Calculated properties

[MACE-MPA-0 (machine-learned potential)] CoInGe in P4/nmm, tetragonal (remark: without LO-TO splitting): highest zone-center phonon = 201 cm-1
[SevenNet-0 (machine-learned potential)] NbMo6Cr in Cmmm: formation energy = -0.03 eV/atom
[r2SCAN+rVV10] BaSc2B2O7 in Cmcm, orthorhombic: electron effective mass = 0.95 m_e
[DFT (PBEsol)] TaNb2W4Ti in R-3m (remark: without LO-TO splitting): highest zone-center phonon = 271 cm-1
[r2SCAN+D3(BJ)] C4H8N10O8 in P-1, triclinic, (010) biaxial strain, ε = +0.8% (remark: doubtful): electron effective mass = 4.37 m_e
[B3LYP] Cs2PbZn2S4 in C2/m, monoclinic: calculated band gap = 2.75 eV
[MACE-MPA-0+D3(BJ) (machine-learned potential)] Ba2LaBiO6 in R-3 (remark: doubtful: the cell is unstable against strain in DFT): elastic constant C44 = 32.24 GPa, Poisson's ratio (Hill average) = 0.365, longitudinal speed of sound in a polycrystal = 4.678 km/s, transverse speed of sound in a polycrystal = 2.160 km/s, elastic Debye temperature = 280.4 K
[HISS] MgLuCu2 in Fm-3m, cubic: density of states within about 0.2 eV of the Fermi level = 0.571 states/eV per atom, mean Fermi velocity = 6.654 10⁵ m/s
[DFT (r2SCAN)] TaCu3 in Pmmn, orthorhombic: density of states within about 0.4 eV of the Fermi level = 0.325 states/eV per atom
[r2SCAN+rVV10] Mn5Fe in Amm2: density of states within about 0.2 eV of the Fermi level = 1.178 states/eV per atom
[DFT (LDA)] Zn2GaMg in Pmma, orthorhombic: density of states within about 0.2 eV of the Fermi level = 0.310 states/eV per atom
[DFT (LDA)] LiLuS2 in R-3m, rhombohedral, (0001) biaxial strain, ε = -3%: calculated smallest direct gap = 2.613 eV
[DFT (PBEsol)] MnFe4Pt3Pd4 in Pmmm, orthorhombic, +4.5% shear, axes [100] and [010] (remark: not the ground state): density of states within about 0.4 eV of the Fermi level = 0.923 states/eV per atom, spin polarisation near the Fermi level = -39.57 %, largest spin moment on one atom = 3.578 μB, energy relative to the unstrained cell = 11.38 meV/atom, shear stress = 5.772 GPa
[HSE06+D3(BJ)] Sn4SSe6Te in P3m1, trigonal, uniaxial strain ∥ [11-20]: +4.5%: calculated band gap = 0.00 eV
[hybrid DFT (HSE06)] rock salt americium monophosphide: magnetic moment = 3.00 μB/atom
[PET-OMat-S (machine-learned potential)] Au6BBi2 in Fm-3m, cubic (remark: without LO-TO splitting): highest zone-center phonon = 373 cm-1
[BEEF-vdW] Ir3B2 in Imma, orthorhombic, uniaxial strain ∥ [001]: -0.5%: density of states within about 0.2 eV of the Fermi level = 0.366 states/eV per atom
[DFT (r2SCAN)] MgRh4Al3 in I4/mmm, tetragonal: density = 7.973 g/cm³, mean distance to the nearest neighbour = 2.580 Å, lattice constant a = 5.997 Å, lattice constant c = 11.97 Å
[PET-MAD-S 1.6 (machine-learned potential)] SnGeSe2 in C2/m: formation energy = -0.27 eV/atom
[MACE-MPA-0 (machine-learned potential)] MnFe4Co2Ni in I4/mmm, tetragonal: shear modulus (Hill average) = 69.43 GPa, Young's modulus (Hill average) = 183.0 GPa, elastic constant C11 = 200.4 GPa, elastic constant C12 = 155.0 GPa, elastic constant C13 = 150.6 GPa, elastic constant C33 = 197.4 GPa
[DFT (LDA)] VCu3 in Fm-3m, cubic: density of states within about 0.2 eV of the Fermi level = 0.518 states/eV per atom, mean Fermi velocity = 2.891 10⁵ m/s
[DFT (r2SCAN)] Al7N3Sb2As2 in P1, on the lattice of Ga7N3Sb2As2: onset of strong absorption (10 per μm) = 1.986 eV, reflectance at 589 nm = 35.32 %, refractive index at 589 nm = 3.827, extinction coefficient at 589 nm = 0.606, refractive index at 193 nm = 1.752, extinction coefficient at 193 nm = 2.267
[r2SCAN-L] Zr3Ti3Sn2 in P-6m2, hexagonal: volume = 20.3 Å³/atom
[AM05] V5Ni in P63/mmc, hexagonal, +3.6% shear, axes [1-100] and [0001]: density of states within about 0.4 eV of the Fermi level = 1.196 states/eV per atom